DFT results

With r2SCAN, we obtain for orthorhombic WTaGe2Si2 in Amm2 an electron-phonon coupling constant λ of 0.246 and an electrons' mean free path at 300 K of 13.19 nm.

With PBEsol, we obtain for orthorhombic Au2Al in Cmc21 an electron-phonon coupling constant λ of 0.430 and an electrons' mean free path at 300 K of 10.39 nm.

With r2SCAN, we obtain for cubic ZrTiW4 in F-43m an electron-phonon coupling constant λ of 0.213 and an electrons' mean free path at 300 K of 16.49 nm.

With PBEsol, we obtain for LiCo2Ge in Fm-3m an electron-phonon coupling constant λ of 0.107 and an electrons' mean free path at 300 K of 21.22 nm.

Calculations on orthorhombic Sr2Pt2Cd in Immm with r2SCAN yield an electron-phonon coupling constant λ of 0.286 and an electrons' mean free path at 300 K of 12.04 nm.

Calculations on orthorhombic IrCu3 in Pmmm (same cell size and shape as IrRh3) with PBEsol yield an electron-phonon coupling constant λ of 0.525 and an electrons' mean free path at 300 K of 4.683 nm.

With PBEsol, we obtain for MAX-phase Ti2CGe (biaxially strained by +1.5% in the (10-10) plane, cell otherwise fixed) an electron-phonon coupling constant λ of 0.352 and an electrons' mean free path at 300 K of 7.792 nm.

With PBEsol, we obtain for cubic Ni2GaAl in Fm-3m an electron-phonon coupling constant λ of 0.360 and an electrons' mean free path at 300 K of 13.39 nm.